Simulation summary

Calculations on the (103) surface plane of Ir3In2Ga2 (P4/mmm) with r2SCAN meta-GGA yield a work function of 4.60 eV.
Calculations on the (010) surface plane of SrPb (Cmcm) with GGA-PBE yield a work function of 2.36 eV.
With r2SCAN+rVV10, we obtain for the (10-3) surface of Zr4Te3 (C2/m) a work function of 3.70 eV.
Calculations on the (0001) surface of Cs2Pt3Pb5 (R-3m) with GGA-PBE yield a work function of 1.43 eV.
With GGA-PBE, we obtain for the (110) surface plane of CsCl-type YCu a work function of 3.24 eV.
With r2SCAN+rVV10, we obtain for the (001) surface of HfV2N (P4/nmm) a work function of 2.74 eV.
With r2SCAN meta-GGA, we obtain for the (113) surface plane of Pd8P (P4/nmm) a work function of 5.07 eV.
Calculations on the (11-20) surface plane of iridium monoboride (P-6m2) with r2SCAN+rVV10 yield a work function of 5.48 eV.
Calculations on the (103) surface of NiTi2S4 (C2/m) with r2SCAN+rVV10 yield a work function of 5.18 eV.
With r2SCAN+rVV10, we obtain for the (101) surface plane of NiCuH (P4/mmm) (spin polarization neglected) a work function of 5.12 eV.
With r2SCAN+rVV10, we obtain for the (0001) surface plane of Tc2H (P-3m1) a work function of 4.80 eV.
Calculations on the (331) surface of fluorite-type LuH2 (Fm-3m) with GGA-PBE yield a work function of 2.23 eV.
With r2SCAN+rVV10, we obtain for the (001) surface plane of NaPdGa (P4/nmm) a work function of 2.50 eV.
Calculations on the (10-10) surface plane of trigonal barium disilicide with GGA-PBE yield a work function of 2.38 eV.
Calculations on the (110) surface plane of inverse perovskite Sr3SnO with GGA-PBE yield a work function of 1.83 eV.
Calculations on the (331) surface plane of thorium (Fm-3m) with GGA-PBE yield a work function of 3.13 eV. Measurements on Th (Fm-3m) find a work function of 3.35 eV (polycrystal, thermionic).
With GGA-PBE, we obtain for the (010) surface plane of lutetium monosilicide (Pnma) a work function of 3.54 eV.
With r2SCAN meta-GGA, we obtain for the (111) surface plane of CsCl-type ScPt a work function of 3.55 eV.
Calculations on the (001) surface plane of BaSrSi2 (Pmmn) with GGA-PBE yield a work function of 1.74 eV.
With GGA-PBE, we obtain for the (311) surface plane of LaIr (Fm-3m) a work function of 2.49 eV.
With r2SCAN meta-GGA, we obtain for the (110) surface plane of Nb3P4S3 (Im-3m) a work function of 5.01 eV.
Calculations on the (0001) surface plane of CsC6 (P6_3/mmc) with r2SCAN+rVV10 yield a work function of 2.20 eV.
Calculations on the (001) surface plane of beta-PdBi2 with r2SCAN+rVV10 yield a work function of 3.82 eV.
With GGA-PBE, we obtain for the (100) surface plane of Ca3SiO (Pm-3m) a work function of 1.89 eV.